First-principles data

Crystal & Space group & Case & Theory & Result \\
\hline
(100)-oriented monoclinic CoPdNi surface & No. 12 & 10.6 Å film & r2SCAN+rVV10 & DOS near EF (about ±0.2 eV) 0.888 states/eV per atom; spin polarization around the Fermi energy -68.97 %; maximum atom-resolved spin moment 2.137 μB \\
(11-20)-oriented rhombohedral BaPdAg2 surface & No. 166 & 6.9 Å film & r²SCAN & DOS near EF (about ±0.2 eV) 0.550 states/eV per atom \\